DFT results

| Crystal | Case | Method | Remark | Quadrupole coupling constant eQV_zz/h for titanium-47 [MHz] |
|---|---|---|---|---|
| rutile (TiO₂) | Ti vacancy, charge -3, spin 1/2, about C1 symmetry, nucleus: Ti with 6 O at 1.75 to 2.14 Å, 1.98 Å from the atom with the most spin | r2SCAN on HSE06 geometries | this charge is never the stable one; the sign means little, as η is near 1 | 20.5 |